Task: estimate the ωB97M-V/SMD//B3LYP-D4 result for the transition state in the aqueous oxidation of the Si-B bond of SiH2(OH)-BH3⁻ (a cluster model of boron-doped silicon) by H2O2 with F⁻ (3 further explicit waters, etchant at 1 mol/L, its parts already together, one-step oxidation; at this point: Si-O forms, B-O forms, Si-B breaks, O-O breaks and H transfer) (remark: continuum solvation is poor at so high a charge).
Answer: Si-B Wiberg bond order (bond to the leaving group) 0.86, intrinsic atomic orbital charge on the central Si 0.98 e, intrinsic atomic orbital charge on the leaving B -0.77 e and Si-O Wiberg bond order (forming bond) 0.43

Q: What does ωB97M-V/SMD//B3LYP-D4 give for the intermediate in the aqueous cleavage of the Si-B bond of SiH2(OH)-BH3⁻ (a cluster model of boron-doped silicon) by NH2O⁻ (3 further explicit waters, etchant at 1 mol/L, direct path with no adduct; at this point: with the bond whole) (remark: continuum solvation is poor at so high a charge)?
A: The Si-B Wiberg bond order (bond to the leaving group) is 0.24, the intrinsic atomic orbital charge on the central Si is 1.23 e and the intrinsic atomic orbital charge on the leaving B is -0.34 e.